Calculated properties

formula, space group, system, method, remark, result
a-InGaZnO4 at a low density of 5.24 g/cm³, -, "Ga atom (bonded to 4 O; 2.69 Å from the defect) at interstitial H (charge -1; as a hydroxyl; nearest metals Zn at 2.5 Å, Ga at 2.7 Å, In at 2.9 Å, Ga at 3.3 Å and Ga at 3.6 Å)", r²SCAN, "such values missed their lab check; a learned potential made the glass; metals trap two of the electrons, and in HSE06 such forms are almost never as stable as charge +1; includes a lasting rearrangement of the glass", gallium-71 quadrupolar coupling C_Q 16.1 MHz; electric-field-gradient (EFG) asymmetry η 0.78
clean (0001)-oriented α-Al2O3 surface, -, "F atom (in F5Mo; bonded to Mo, and to Al of the surface; one of 3 alike) of the adsorbed product of the step MoF6 → MoF5* + F*, surface coverage 0.73 nm⁻²", r²SCAN on r²SCAN+rVV10 geometries, "the product may have lower forms; less sure, as electrons probably drifted into a level that the hole pulls down", "QTAIM charge of F in the presence of the core hole, including the hole's charge -0.02 e; adsorbate's uptake of Bader electrons in response to core ionisation (overstates the charge transfer) 0.30"
amorphous Ga2O3, -, "Ga atom (bonded to 5 O; to 6 O without the defect; 2.65 Å from the defect) at interstitial H (charge -1; as a hydroxyl; nearest metals Ga at 2.4 Å, Ga at 2.5 Å, Ga at 2.5 Å, Ga at 2.6 Å and Ga at 2.7 Å)", r²SCAN, "such values missed their lab check; a learned potential made the glass; metals trap two of the electrons, and in HSE06 such forms are almost never as stable as charge +1; includes a lasting rearrangement of the glass", gallium-71 quadrupolar coupling C_Q 19.6 MHz; electric-field-gradient (EFG) asymmetry η 0.80
gas-phase activation of NH3 by Rh(acac)(CO) to give the oxidative-addition product RhH(acac)(NH2)(CO), -, acac: acetylacetonate, ωB97M-V//ωB97X-D3(BJ), this method missed its lab check on activation energies, "ΔH‡ (298 K, singlet path, vs. separated reactants) 1.9 kJ/mol"
atomic H coadsorbed with acetylacetonate on Ir(111) (acac preadsorbed at 1.9 per nm²), -, "1.61 nm² cell, acac: acetylacetonate", r²SCAN+rVV10//rev-vdW-DF2, the same calculation in rev-vdW-DF2 missed its lab check on clean surfaces; the clean surface's cell may differ in width, shift in adsorption energy vs. the clean surface (positive if weaker) 0.04 eV
the aqueous cleavage of the Si-N bond of SiH2(NH2)-NHSiH3 (a cluster model of hydrogen-rich nitride or polysilazane) by HF with H3O⁺, -, "3 further explicit waters, etchant at 1 mol/L, its parts already together, associative path", DLPNO-CCSD(T)/CBS//B3LYP-D4 plus ωB97M-V/SMD solvation, "this method missed its lab check; the change with temperature is unreliable; probably overstates the barrier, as another protonated group would leave first; ωB97M-V's Si-N barriers are far below those from measured etch rates", "log10 k (Eyring, per bond, k in s⁻¹, 80 °C, 1 M preassociated etchant) 8.8"
argutite (GeO2), -, "oxygen-site fluorine complexed with an oxygen monovacancy, charge +1, atom: Ge with 4 O at 1.85 to 1.93 Å and 1 F at 2.09 Å, 1.7 Å from the defect", r²SCAN, -, net Bader charge on Ge in the ground state 1.98 e; shift in the QTAIM atomic charge of Ge from its value in the defect-free crystal -0.60 e
reaction Pt(MeCp)* + H* → Pt* + MeCpH* on Pt(111), -, MeCpH: 1-methylcyclopentadiene, RPBE//rev-vdW-DF2, this method puts whole depositions too far uphill, reaction energy with each species adsorbed separately 0.98 eV
2H-WS2, #194, hydrogen in an interstitial position, HSE, not checked against measurements, maximum stable charge state 1 e; lowest stable charge state -1 e
"Al–Au pair (neutral atoms, isolated)", -, "lowest-energy electronic solution found, vs. two non-interacting atoms", scalar-relativistic PBE0, not checked against measurements, pair potential V(r) at r = 0.6 Å 833.0 eV; pair potential V(r) at r = 0.7 Å 494.1 eV; pair potential V(r) at r = 0.8 Å 306.2 eV; pair potential V(r) at r = 0.9 Å 194.0 eV; pair potential V(r) at r = 1 Å 123.0 eV; pair potential V(r) at r = 1.1 Å 77.58 eV
amorphous Si3N4 with 4.3 × 10¹⁴ F/cm² and 4.3 × 10¹⁴ NH/cm², -, "etch step (*N)2SiF2 + HF(g) + NH3(g) → (*N)SiF3 + *NH + NH3(g) (HF breaking the Si-N back bond, with NH3 as the proton's relay; once the site has reacted with 1 HF), Si site with initial bond lengths Si-F 1.58, 1.58 Å and Si-N 1.72, 1.74 Å, breaking the 1.72 Å bond, 1.16 nm² cell", r²SCAN+rVV10, "a lower adsorbed state, with the proton already passed, may exist; one patch of a glass that a learned potential made; one site of one small amorphous model; the surface is metastable, as it has a lower form", ZPE correction to the activation energy from the adsorbed state -0.04 eV; change in zero-point energy on co-adsorption of the two molecules before they react 0.15 eV
monoclinic HfO2, -, "hafnium-site titanium complexed with the oxygen self-interstitial, charge +2, C1 symmetry, atom: the defect's O, with 2 O, 1 Ti and 1 Hf as neighbours", r²SCAN, -, highest single-atom vibrational wavenumber with all other atoms frozen 637 cm^-1; second-highest vibrational wavenumber from the single-atom partial Hessian (all other atoms frozen) 505 cm^-1; lowest principal Einstein frequency of the atom with the rest of the lattice held fixed 300 cm^-1
Cl on O's site in amorphous In-Ga-Zn oxide (In:Ga:Zn = 5:1:6), -, "charge +1, as a chloride ion, with Cl bonded to Zn at 2.30 Å, Zn at 2.49 Å, In at 2.56 Å, Zn at 2.69 Å", r²SCAN, a learned potential made the glass, highest harmonic wavenumber of the defect with the host atoms frozen 296 cm^-1; QTAIM charge of that Cl atom -0.66 e
gas-phase reaction Ru(Me-amd)2(CO)2 → Ru(Me-amd)2(CO) + CO, -, "Me-amd: N,N'-dimethylacetamidinate", CCSD(T)//PBE0-D3(BJ), the same calculation in ωB97M-V missed its lab check, reaction enthalpy at 298 K 173.2 kJ/mol
"freestanding ZrO2 membrane with (001) faces and 6 cation layers, derived from the polar oIII polymorph (Pca2_1)", -, "polar axis [001], 27 Å² surface cell with 1 × (N substituted for O on the P+ surface, H⁺ adsorbed on the P− surface)", HSE06 on r²SCAN+rVV10 geometries, this method missed its lab check; sensitive to the arrangement of H; the k-mesh can miss a band edge, E_vac − E_VBM(bulk) at the positive polar surface 8.95 eV; ionization energy from the bulk VBM at the negative polar surface 7.46 eV
bare Ru(0001), -, "RuO4 adsorbed on a full inhibitor layer of trimethoxy(propyl)silane (bound by Si(nPr)(OMe)3 → SiC6H15O3* + ½ H2; 1.9 per nm²), less one molecule per cell,, 1.57 nm² cell", transition-state theory on r²SCAN+rVV10, not checked against measurements; with estimated vibrations, k_B T² d ln k_des/dT for molecular desorption at 250 °C 4.76 eV; log10 of the prefactor of molecular desorption in s⁻¹ at 250 °C 17.7; log10 of the molecular desorption rate constant in s⁻¹ at 150 °C -39.0; log10 of the molecular desorption rate constant in s⁻¹ at 250 °C -28.1; log10 of the molecular desorption rate constant in s⁻¹ at 350 °C -20.8
Si–O bond cleavage in the silicon oxynitride cluster model Si(NHSiH3)2(OH)-OSiH3 by H3PO4 in aqueous solution, -, "1 M etchant, 3 more waters treated explicitly, associative channel", r²SCAN-D4/SMD//B3LYP-D4, this method missed its lab check, Gibbs free energy of activation ΔG‡ at 25 °C for the greatest climb from the reactants or any previously reached minimum 57.8 kJ/mol; log10 of the per-bond transition state theory rate in s⁻¹ at 25 °C in 1 M etchant 2.7
gas-phase reaction Be(OEt)2 → Be(OEt) + OEt, -, -, a collision-limit estimate on r²SCAN-D4//PBE0-D3(BJ), not checked against measurements, log₁₀ of the upper-bound high-pressure-limit rate coefficient in s⁻¹ at 200 °C -33.0; log₁₀ of the upper-bound high-pressure-limit rate coefficient in s⁻¹ at 300 °C -23.8; log₁₀ of the upper-bound high-pressure-limit rate coefficient in s⁻¹ at 400 °C -17.3
the gas-phase reaction Al(CH3CH(CH2)CH3)2(Me-amd) → Al(CH3CH(CH2)CH3)(Me-amd) + CH3CH(CH2)CH3, -, "Me-amd: N,N'-dimethylacetamidinate", rev-vdW-DF2//PBE0-D3(BJ), not checked against measurements, reaction enthalpy at 298 K 316.6 kJ/mol
gas-phase reaction MoOBr4 → MoOBr3 + Br, -, -, a collision-limit estimate on CCSD(T)//PBE0-D3(BJ), not checked against measurements, log₁₀ of the upper-bound high-pressure-limit rate coefficient in s⁻¹ at 200 °C 3.6; log₁₀ of the upper-bound high-pressure-limit rate coefficient in s⁻¹ at 300 °C 6.0; log₁₀ of the upper-bound high-pressure-limit rate coefficient in s⁻¹ at 400 °C 7.7
Si dangling-bond defect of the Si_2O≡Si type near the interface of SiO2 on Si(001), -, "1.2 Å into the Si from interface 1, total charge 0, reaction: Si-H + H2O → Si-OH + H2", r²SCAN+rVV10, one path at one site in one model; the products have a lower arrangement; not checked against measurements, "E_final − [E(isolated neutral passivated site) + E(H2O, gas)] -0.45 eV"
reaction (EtCp)* → cyclo[C(CHCH3)CHCHCHCH]* + H* on Si-terminated IrSi(011) (axes b < a < c), -, -, r²SCAN+rVV10//rev-vdW-DF2, the same calculation in rev-vdW-DF2 missed its lab check, transition-state energy relative to the adsorbed reactant 0.31 eV
C14 Os2Sc, -, r2SCAN lattice parameters and atomic positions, PBEsol + Boltzmann transport with a constant mean free path, not checked against measurements, transverse orbital magnetoresistance Δρ/ρ at Bλ = 100 T nm (averaged over three axes) 1.8 %; transverse orbital magnetoresistance Δρ/ρ at Bλ = 1000 T nm (averaged over three axes) 46 %; orbital LMR at B × MFP = 100 T nm (mean of three axes) 0.79 %; orbital LMR at B × MFP = 1000 T nm (mean of three axes) 17 %
"the aqueous cleavage of the Si-Si bond of SiF2-Si on an edge of a ten-atom cage cut from silicon and capped with H, as on a (100) face (a cluster model of silicon) by water", -, "3 further explicit waters, in pure water, associative path", PBE0-D3(BJ)/SMD//B3LYP-D4, this method missed its lab check, "ΔG(separated reactants → reactant complex) at 25 °C 32.0 kJ/mol; relative Gibbs energy of TS1 (Si-O bond forming and H transfer, 25 °C, separated reactants taken as zero) 43.0 kJ/mol; Gibbs energy change from the separated reactants to the first intermediate (adduct) at 25 °C 30.1 kJ/mol; ΔG_TS2 (Si-Si breaking, T = 25 °C, relative to the free reactants) 56.6 kJ/mol; ΔG(separated reactants → Int2) at 25 °C, with the bond cleaved and a new substituent on the central atom 44.3 kJ/mol; Gibbs energy ΔG of transition state 3 (involving 2 hydrogen transfers) at 25 °C referenced to the reactants at infinite separation 47.5 kJ/mol"